Formula, Theory, Remark, Standard deviation over sites of the energy as a hydroxyl beside two trapped electrons less that as a hydride (charge -1) [eV]
a-In-Y-O (In:Y = 5:1) containing an H_i defect, DD-PBE0, "a learned potential made the glass; not checked against measurements; some of its traps are shallow in r2SCAN, and may ionise in a larger cell", 0.36